First-principles data

hydroxylated (101) face of α-cristobalite SiO2 with 4.9 OH nm⁻² present as single silanols, band of the rock of CH3 bonded to Hf (the higher in wavenumber of 2 such; one mode per cell) at the reacting site after the step O-H* + HfCp2Me2 → O-Hf(C5H5)2Me* + CH4, 1.6 nm² cell by DFT-PBEsol (remark: not checked against measurements; the product may have lower forms; rough, from few k-points) → infrared intensity (per cell, summed over both in-plane directions) 7.7 km/mol
H-passivated Si(100)-2×1 surface made up of H–Si–Si–H dimers, band of the symmetric Si-Cl stretch of Cl bonded to Si (mixed with the Si-Si stretch of Si bonded to three Cl and Si; motion of the slab's own bonds; one mode per cell) at the reacting site after the step Si-H* + SiCl4 → Si-SiCl3* + HCl, 1.2 nm² cell by DFT-PBEsol (remark: not checked against measurements; the product may have lower forms; less sure, as it couples to atoms that were held) → infrared intensity (per cell, field normal to the surface) 7.5 km/mol